Calculated properties

diamond cubic Si (Fd-3m), As on Si's site next to Zn on Si's site, charge 0, spin 1/2, about Cs symmetry, nucleus: Si with 3 Si at 2.33 to 2.36 Å and 1 Zn at 2.41 Å, with the most spin, mean of 2 alike by PBEsol on HSE06 geometries → net spin on the atom (in its Voronoi cell) 0.110 electrons